First-principles data

Q: What does HSE give for half-Heusler TiPdGe (remark: doubtful: it includes the strain energy of another functional's geometry)?
A: The ΔE relative to Pnma is 81.24 meV atom⁻¹.